Calculated properties

| formula | system | functional | remark | change in ideal work of separation per segregant atom, Rice-Wang thermodynamic model, segregant at its most favourable site on either fracture surface (negative if embrittling) [eV] |
|---|---|---|---|---|
| P solute at the Σ11 (332)/[11̄0] symmetrical tilt grain boundary of bcc Mo | one solute per 0.93 nm² of boundary area | PBEsol | only its sign in r2SCAN was checked against measurements | -1.23 |
| Ge at the Σ3 (111)[1-10] symmetric tilt grain boundary in fcc Cu | one solute atom per 0.66 nm² | RPBE | only its sign in r2SCAN was checked against measurements | -0.64 |